Calculated properties

r2SCAN predicts that Sr2CuSe2O6Cl2 (space group P2_1/c) has a shear modulus of 27 GPa and a Young's modulus of 69 GPa.
r2SCAN predicts that Ti2BC (space group Cmcm) has a shear modulus of 175 GPa and a Young's modulus of 416 GPa.
r²SCAN+U+rVV10 predicts that WMn3O6 (space group R-3) has a shear modulus of 49 GPa and a Young's modulus of 131 GPa.
r2SCAN gives HfTaFe4 (space group P-3m1) a shear modulus of 96 GPa and a Young's modulus of 242 GPa.
r2SCAN predicts that NiFe3Si (space group R-3m) has a shear modulus of 54 GPa and a Young's modulus of 148 GPa.
r2SCAN gives VNbB4 (space group P6/mmm) a shear modulus of 234 GPa and a Young's modulus of 555 GPa.
r2SCAN predicts that Mo3Ba4O10 (space group I4/mmm) has a shear modulus of 72 GPa and a Young's modulus of 187 GPa.
r2SCAN predicts that SrBa5O6 (space group C2/m) has a shear modulus of 39 GPa and a Young's modulus of 101 GPa.
r2SCAN gives CuY2Se (space group R-3m) a shear modulus of 35 GPa and a Young's modulus of 90 GPa.
r2SCAN predicts that MoZrN2 (space group P4/mmm) (no spin) has a shear modulus of 121 GPa and a Young's modulus of 320 GPa.
r²SCAN+U predicts that Ce4Mn4O11 (space group Pm) has a shear modulus of 57 GPa and a Young's modulus of 149 GPa.
r2SCAN predicts that Hg3Eu (space group P6_3/mmc) has a shear modulus of 13 GPa and a Young's modulus of 35 GPa.